Computed values

Crystal	Space group	System	Functional	Remark	Energy of substitution [eV]
Hg2Te3Zn	C2	point defect In_{Hg}, 1 out of 8	MACE-MPA-0+D3(BJ) (machine-learned potential)	-	-0.4
Ge3Sb2Se6	Cm	point defect Sn_{Sb} (site 1 of 2), 1 out of 6	r2SCAN+rVV10	-	-0.8
InAlN2	I-42d	Pb substituting for In, 1 in 8	DFT-PBE	-	2.1
2H-MoTe2	P6_3/mmc	point defect As_{Te}, 1 out of 16	rev-vdW-DF2	-	0.6
H2Lu	I4/mmm	point defect Y_{Lu}, -2% biaxial strain in the (001) plane, 1/8 doping	DFT-PBEsol	-	0.0
CHf3N2	C2/m	point defect Cl_{C}, 1 out of 5	PET-OMat-S (machine-learned potential)	-	3.0
S3Se2Sn4Te3	Pm	point defect Cl_{Se} (site 1 of 2), 1 out of 4	DFT-r2SCAN	doubtful: it includes the strain energy of another functional's geometry	-0.8
Sn3Si3N8	P-6	C substituting for N (next to 3 Si), 1 in 16	MACE-MPA-0 (machine-learned potential)	-	2.7
MoS8W3	Pmm2	point defect Nb_{W} (site 2 of 3), 1 out of 6	r2SCAN+rVV10	doubtful: it includes the strain energy of another functional's geometry	-0.7
Mg3SeTe2	Imm2	point defect Zn_{Mg} (next to 1 Se and 3 Te), 1 out of 15	DFT-r2SCAN	doubtful: it includes the strain energy of another functional's geometry	1.1
Cd2GeO6Sn	R3	point defect In_{Ge}, 1 out of 4	SevenNet-l3i5 (machine-learned potential)	-	1.3
NiO	R-3m	point defect Fe_{Ni}, 1 out of 14	DFT-r2SCAN	doubtful: it includes the strain energy of another functional's geometry	0.2
MoTe4W	P-6m2	point defect Sb_{W}, 1 out of 4	DFT-r2SCAN	doubtful: it includes the strain energy of another functional's geometry	2.5
MoSTe	P-3m1	point defect Br_{S}, 1 out of 8	DFT (LDA)	doubtful: it includes the strain energy of another functional's geometry	0.8
CdZn3S3Te	P3m1	As substituting for Te, 1 in 4	DFT-r2SCAN	-	0.7
Sr3Ca2O5	C2/m	Ba substituting for Sr (site 2 of 2), 1 in 9	AM05	doubtful: it includes the strain energy of another functional's geometry	0.7
S4SnV	P2/m	point defect Al_{Sn}, 1 out of 4	PBE+D3(BJ)	not the ground state	-1.4
zinc-blende GeSi	-	point defect P_{Si}, 1 out of 16	DFT-PBEsol	-	0.5
bcc Mo	-	point defect Sn_{Mo}, 1 out of 32	PET-OMAD-S (machine-learned potential)	-	0.6
MgO2Zn	P3m1	point defect In_{Mg}, -1.5% biaxial strain in the (0001) plane, 1/9 doping	DFT-PBEsol	-	3.6
Ta5NbN3	Cm	S substituting for N (site 2 of 2), 1 in 9	DFT-PBE	-	3.4
C15 Zn2Zr	-	point defect Ta_{Zr}, 1 out of 8	LAK	doubtful: it includes the strain energy of another functional's geometry	0.8
W4Se5Te3	P3m1	Sb substituting for W (site 2 of 4), 1 in 12	DFT (LDA)	doubtful: it includes the strain energy of another functional's geometry	3.7
α-Li3N	-	point defect Pb_{Li} (6-fold site), 1 out of 24	DFT-PBE	doubtful: it includes the strain energy of another functional's geometry	2.3
HfTiSe2Te2	Pm	Sb substituting for Te (next to 1 Hf and 2 Ti), 1 in 8	rev-vdW-DF2	-	1.1
Ag	Fm-3m	Li substituting for Ag, 1 in 27	SevenNet-0 (machine-learned potential)	-	-0.6
BaO6SrTi2	Cm	point defect Zr_{Ti} (site 1 of 2), 1 out of 6	DFT-PBEsol	doubtful	-0.6
wurtzite CuI	P6_3mc	point defect Te_{I}, 1 out of 18	PBE+D3(BJ)	doubtful: it includes the strain energy of another functional's geometry	0.9
GaInN2	P-4m2	point defect Pb_{In}, biaxially strained by -0.5% in the ordered crystal's own (001) plane, 1 out of 8	PBE+D3(BJ)	doubtful: it includes the strain energy of another functional's geometry	2.3
Pt2Si	P31m	Sb substituting for Si (9-fold site), 1 in 9	DFT-PBEsol	-	2.2
Hf2TiSnO8	P2	N substituting for O (site 4 of 4), 1 in 32	DFT-PBE	-	5.2
CdZnSe2	R3m	Ga substituting for Cd, 1 in 7	DFT-PBE	-	0.7